Within r2SCAN shifted to the HSE06 gap, Li2SrSiO4 [I-42m, tetragonal] is found to have an onset of direct absorption at 1 per μm of 7.45 eV, a computed onset above band gap of 0.51 eV, an onset of direct absorption at 10 per μm of 8.05 eV, a direct absorption at 589 nm of 0.00 per μm and an efficiency of an ideal solar cell 0.5 μm thick by direct absorption of 0.0 %.
Within r2SCAN+rVV10 shifted to the HSE06 gap, Ag2InCl5 [Cm, monoclinic] is found to have an onset of direct absorption at 1 per μm of 3.97 eV, a computed onset above band gap of 1.10 eV, an onset of direct absorption at 10 per μm of 5.28 eV, a direct absorption at 589 nm of 0.00 per μm and an efficiency of an ideal solar cell 0.5 μm thick by direct absorption of 0.2 %.
Within r2SCAN+U+rVV10 shifted to the HSE06 gap, K3VBr6 [R-3c, rhombohedral] is found to have an onset of direct absorption at 1 per μm of 3.19 eV, a computed onset above band gap of 0.29 eV, an onset of direct absorption at 10 per μm of 3.51 eV, a direct absorption at 589 nm of 0.00 per μm and an efficiency of an ideal solar cell 0.5 μm thick by direct absorption of 2.9 %.
Rb2CaBe2S4 [C2/m, monoclinic] was studied in r2SCAN shifted to the HSE06 gap, where its onset of direct absorption at 1 per μm equals 4.36 eV, its computed onset above band gap equals 0.42 eV, its onset of direct absorption at 10 per μm equals 5.09 eV, its direct absorption at 589 nm equals 0.00 per μm and its efficiency of an ideal solar cell 0.5 μm thick by direct absorption equals 0.0 %.
Within r2SCAN+rVV10 shifted to the HSE06 gap, TlCl2 [I41/a] is found to have an onset of direct absorption at 1 per μm of 3.09 eV, a computed onset above band gap of 0.12 eV, an onset of direct absorption at 10 per μm of 3.17 eV, a direct absorption at 589 nm of 0.00 per μm and an efficiency of an ideal solar cell 0.5 μm thick by direct absorption of 3.3 %.
Within r2SCAN shifted to the HSE06 gap + SOC, SrBi2O(BO3)2 [P63/m] is found to have an onset of direct absorption at 1 per μm of 3.41 eV, a computed onset above band gap of 0.02 eV, an onset of direct absorption at 10 per μm of 3.49 eV, a direct absorption at 589 nm of 0.00 per μm and an efficiency of an ideal solar cell 0.5 μm thick by direct absorption of 1.6 %.
Na3BiO(OH)4·2H2O [P-1] was studied in r2SCAN+rVV10 shifted to the HSE06 gap, where its onset of direct absorption at 1 per μm equals 5.49 eV, its computed onset above band gap equals 0.08 eV, its onset of direct absorption at 10 per μm equals 5.64 eV, its direct absorption at 589 nm equals 0.00 per μm and its efficiency of an ideal solar cell 0.5 μm thick by direct absorption equals 0.0 %.
Gd2GeO4(CO3) [P-1, triclinic] was studied in r2SCAN shifted to the HSE06 gap, where its onset of direct absorption at 1 per μm equals 6.20 eV, its computed onset above band gap equals 0.07 eV, its onset of direct absorption at 10 per μm equals 7.12 eV, its direct absorption at 589 nm equals 0.00 per μm and its efficiency of an ideal solar cell 0.5 μm thick by direct absorption equals 0.0 %.
C8H10F3N3O3 [P-1, triclinic] was studied in r2SCAN+rVV10 shifted to the HSE06 gap, where its onset of direct absorption at 1 per μm equals 4.47 eV, its computed onset above band gap equals 0.01 eV, its onset of direct absorption at 10 per μm equals 4.75 eV, its direct absorption at 589 nm equals 0.00 per μm and its efficiency of an ideal solar cell 0.5 μm thick by direct absorption equals 0.0 %.
Within r2SCAN shifted to the HSE06 gap, Na3CeF7 [Cm, monoclinic] is found to have an onset of direct absorption at 1 per μm of 5.13 eV, a computed onset above band gap of 0.01 eV, an onset of direct absorption at 10 per μm of 5.30 eV, a direct absorption at 589 nm of 0.00 per μm and an efficiency of an ideal solar cell 0.5 μm thick by direct absorption of 0.0 %.
FrK2Ho(PO4)2 [P-3m1, trigonal] was studied in r2SCAN shifted to the HSE06 gap (remark: 4f levels left out), where its onset of direct absorption at 1 per μm equals 7.20 eV, its computed onset above band gap equals 0.61 eV, its onset of direct absorption at 10 per μm equals 7.77 eV, its direct absorption at 589 nm equals 0.00 per μm and its efficiency of an ideal solar cell 0.5 μm thick by direct absorption equals 0.0 %.
Within r2SCAN+rVV10 shifted to the HSE06 gap, ordered CsI0.2Br0.8 [I4/mmm, tetragonal] is found to have an onset of direct absorption at 1 per μm of 5.31 eV, a computed onset above band gap of 0.34 eV, an onset of direct absorption at 10 per μm of 5.79 eV, a direct absorption at 589 nm of 0.00 per μm and an efficiency of an ideal solar cell 0.5 μm thick by direct absorption of 0.0 %.
Within r2SCAN+rVV10 shifted to the HSE06 gap, Al3H7S [P3m1, trigonal] is found to have an onset of direct absorption at 1 per μm of 4.85 eV, a computed onset above band gap of 0.10 eV, an onset of direct absorption at 10 per μm of 5.44 eV, a direct absorption at 589 nm of 0.00 per μm and an efficiency of an ideal solar cell 0.5 μm thick by direct absorption of 0.0 %.
CH4EuNaO7P2 [P21/c, monoclinic] was studied in r2SCAN+rVV10 shifted to the HSE06 gap, where its onset of direct absorption at 1 per μm equals 3.20 eV, its computed onset above band gap equals 0.00 eV, its onset of direct absorption at 10 per μm equals 3.21 eV, its direct absorption at 589 nm equals 0.00 per μm and its efficiency of an ideal solar cell 0.5 μm thick by direct absorption equals 2.8 %.
Li2MnO2 [P-3m1] was studied in r2SCAN+U shifted to the HSE06 gap, where its onset of direct absorption at 1 per μm equals 5.01 eV, its computed onset above band gap equals 0.69 eV, its onset of direct absorption at 10 per μm equals 5.31 eV, its direct absorption at 589 nm equals 0.00 per μm and its efficiency of an ideal solar cell 0.5 μm thick by direct absorption equals 0.0 %.
Na3Bi2ScS6 [C2/m, monoclinic] was studied in r2SCAN shifted to the HSE06 gap, where its onset of direct absorption at 1 per μm equals 3.06 eV, its computed onset above band gap equals 0.51 eV, its onset of direct absorption at 10 per μm equals 3.13 eV, its direct absorption at 589 nm equals 0.00 per μm and its efficiency of an ideal solar cell 0.5 μm thick by direct absorption equals 3.5 %.